Calculated properties

Ge2Si (C2/m), +1% biaxial strain in the (001) plane, other dimensions held by PBE => theoretical band gap 0.38 eV
ordered Sn0.5Ge0.5Se0.5Te0.5, 2D slab, +0.8% uniaxial strain along the shortest lattice vector by rev-vdW-DF2 => theoretical band gap 0.59 eV
LaBiAl2O6 (R32), -4.5% biaxial strain in the (0001) plane by PBE => theoretical band gap 2.78 eV
aluminium nitride (AlN) (P6_3/mmc, no. 194) by HSE06+SOC => theoretical band gap 2.94 eV [experiment: AlN (P63mc): band gap = 6.0 eV (direct)]
CsCl-type rubidium chloride, -1% equibiaxial strain in (110) by HSE06@PBE => theoretical band gap 6.48 eV [experiment: unstrained RbCl (NaCl type, Fm-3m): band gap = 8.2 eV]
Na2AgBi3S6 (C2/m), -1% biaxial strain in the (001) plane by HSE06 (remark: doubtful: the step to a band edge, which was taken from another method's bands, may not hold here) => theoretical band gap 1.56 eV
LaYRu6Sn4 (P6/mmm, no. 191) by WC => theoretical band gap 0.00 eV
Rb2PbO3 (Cmcm, no. 63), at the lattice parameters of Cs2PbO3 by HSE06@PBE => theoretical band gap 2.56 eV